With GGA-PBEsol, we obtain for the band of the Si-O stretch of O bonded to Hf and Si (mixed with the Hf-O stretch of O bonded to Hf and Si; the higher in wavenumber of 2 such; one mode per cell) at the reacting site after the step Hf-O-H* + SiMe3(NMe2) → Hf-O-SiMe3* + HNMe2 (earlier: HfCl4 binds at O-H and loses Cl as HCl, then H2O replaces the grafted group's Cl with OH, releasing HCl (three times)) on alpha-cristobalite SiO2 (101) surface carrying 4.9 × 10¹⁴ single silanols/cm² (1.6 nm² supercell) (remark: not checked against measurements; another conformer than in r2SCAN+rVV10; a dipole slope is far from the other methods'; the product may have lower forms; rough, from few k-points) a per-cell infrared absorption intensity summed over x and y in the surface plane of 230 km/mol. With PBEsol on HSE06 geometries, we obtain for Be on Ga's site next to Mn on Ga's site in wurtzite GaN [P63mc] (charge +1, spin 1, about Cs symmetry, nucleus: Be with 3 N at 1.73 Å, part of the defect, 3.43 Å from the atom with the most spin) an isotropic hyperfine coupling constant for ⁹Be of -0.19 MHz, a ⁹Be dipolar HFC constant A_dip (A∥ = A_iso + 2A_dip) of -0.29 MHz, a ⁹Be quadrupole coupling constant of 1.77 MHz and a ∫(ρ↑ − ρ↓) dV over the atom's Voronoi cell of 0.008 electrons. Calculations on Fe migration by the vacancy mechanism in TaC [Fm-3m] (on C's site, paired with a vacancy of C) with RPBE on r²SCAN geometries (remark: not checked against measurements) yield a vacancy–solute binding energy, positive for attraction of 0.10 eV. With r²SCAN+rVV10, we obtain for an unsupported (101) nanosheet comprising 4 cationic layers of orthorhombic Pca21-Hf0.5Zr0.5O2 (c as the polar axis, Hf layers alternating with Zr layers, 37 Å² surface cell with 1 H⁺ bound to the negative side and 1 OH⁻ to the positive side) (remark: not checked against measurements; sensitive to the arrangement of H) a vacuum level offset ΔE_vac (positive polar face minus negative polar face) of -0.17 eV. Calculations on a C dangling bond with three Si neighbors and an added H atom near the polar 4H-SiC/SiO2 interface in model 4 (0.9 Å into the 4H-SiC from its (000-1) carbon-face interface with SiO2 (interface 2)) with HISS (remark: one site in one model; a lower structure may be missing; the same calculation in HSE06 missed its lab check) yield a passivation energy (negative if exothermic) relative to molecular H2, for EF at the 4H-SiC mid-gap of -2.21 eV. Calculations on H3PO4-promoted aqueous Ge-Ge hydrolysis in germanium modeled as the Ge(GeH3)3-GeH3 cluster (3 additional explicit water molecules, 1 M etchant, direct pathway without adduct formation) with LC-ωPBE-D3(BJ)/SMD//B3LYP-D4 (remark: this method missed its lab check; ωB97M-V's barriers for Ge and SiGe are far above those from measured etch rates) yield a Gibbs free energy barrier at 25 °C (largest rise from the reactants or any preceding minimum) of 189.7 kJ/mol and a log10 of the reaction rate per bond in 1/s from the Eyring equation at 25 °C with 1 M etchant of -20.4. Calculations on a freestanding 0.8 nm (100) film of AuAl2 intermetallic [Fm-3m, #225] (5 atomic planes thick, aluminum outermost on each side) with RPBE on rescaled r²SCAN geometries yield a density of states at the Fermi level of 0.641 states/(eV atom). With GGA-PBEsol, we obtain for S on N's site in beta-Si3N4 [P63/m] (2c (on the threefold axis) N site, charge -1) (remark: its small supercell probably lowers the symmetry) a smallest eigenvalue of the on-site force-constant matrix of S of 7.3 eV/Å², a middle eigenvalue of the on-site force-constant matrix of S of 21.3 eV/Å² and a largest eigenvalue of the on-site force-constant matrix of S of 26.2 eV/Å². With harmonic transition-state theory on rev-vdW-DF2, we obtain for the reaction CH2CH(CH2)NC(CH3)NC(CH2)CH2* → CH3CNCH(CH2)CH2* + CH2C(CH2)N* on Al-terminated NiAl(100) (remark: this method missed its lab check on barriers) a decadic logarithm of the forward rate coefficient in s⁻¹ at 200 °C of 3.3, a decadic logarithm of the forward rate coefficient in s⁻¹ at 300 °C of 4.9, a decadic logarithm of the forward rate coefficient in s⁻¹ at 400 °C of 6.1 and a lg(k_rev/s⁻¹) at 300 °C, site-normalised, unit coverages of -2.8. With DD-r²SCAN, we obtain for a Sc–Cu defect pair (Sc_Hf–Cu_i) in m-HfO2 (lowest-energy configuration for each charge state) (remark: not checked against measurements) a lowest diagonal component of the elastic dipole tensor in its principal axes, for charge state +2 and a Fermi level at the valence band edge (positive if it swells the crystal) of 1.2 eV, a middle principal elastic dipole moment at charge +2, Fermi level at VBM (sign convention: positive expands the crystal) of 7.1 eV and a most positive principal value of the elastic dipole tensor for charge state +2, Fermi level pinned at the VBM (positive for an expansive defect) of 12.0 eV. With r²SCAN, we obtain for an ordered alloy with Zr on 1 of 8 Ti sites in TiN [Fm-3m] (neutral Ti7ZrN8 cell of symmetry Fm-3m) (remark: good to about 1 Å³) a volume change per Zr atom relative to the pure host of 5.7 Å^3. With HSE, we obtain for Fe replacing Ti in rutile (TiO2) (M_tot = 3 μ_B at q = +1, M_tot = 4 μ_B at q = 0) (remark: one charge is never the lowest (negative U); the spin is unsure; a lower electronic state was found; depends on the cell's size; such values missed their lab check) an energy of the effective phonon mode at charge +1, 1D configuration coordinate for the +1/0 transition of 29 meV, a reorganisation energy λ for q = 0, starting at the q = +1 equilibrium geometry of 1.28 eV, a Huang–Rhys factor in charge state 0, starting from the geometry of charge state +1 of 34, an energy of the effective phonon mode at charge 0, 1D configuration coordinate for the +1/0 transition of 33 meV and a PL band width W(0 K) for electron capture by the +1 state of 0.56 eV. Calculations on the gas-phase protolysis Ru(dmpd)2 + HI → Ru(dmpd)I + Hdmpd (Hdmpd: 2,4-dimethyl-1,3-pentadiene, dmpd: 2,4-dimethylpentadienyl) with transition-state theory with Eckart tunneling on r²SCAN-D4//ωB97X-D3(BJ) (remark: the same calculation in ωB97M-V missed its lab check on rates) yield a log10 k_HPL at 100 °C (k in cm³/molecule/s) of -14.1, a log10 k_HPL at 200 °C (k in cm³/molecule/s) of -14.0, a log10 k_HPL at 300 °C (k in cm³/molecule/s) of -14.0 and a log10 k_HPL at 400 °C (k in cm³/molecule/s) of -14.0. With r²SCAN with HSE06 band edges, we obtain for Ir replacing Ga in gallium aluminum phosphide (Ga3AlP4) [P-43m, #215] (ordered alloy) (remark: spin-orbit coupling matters here, and is left out; less sure for a partly filled d or f shell; a charge may not be stable; a lower state may be missing) a trap level Et − Ev (2+/+) of 0.27 eV and a trap depth Ec − Et (2+/+) of 2.02 eV. Calculations on Rh(CH2CHCH2)(a) → Rh(a) + CH2CHCH2(a) on the (100) face of rhodium with RPBE//rev-vdW-DF2 (remark: an earlier saddle may be higher) yield a barrier height from the adsorbed reactant to the transition state of 0.35 eV. Calculations on the band of the In-Cl stretch of Cl bonded to In (one mode per cell) at the reacting site after the step HfCl4 → HfCl3* + Cl* on bare InAs(110) (1.6 nm² cell) with rev-vdW-DF2 (remark: the product may have lower forms) yield a harmonic frequency of 298 cm^-1.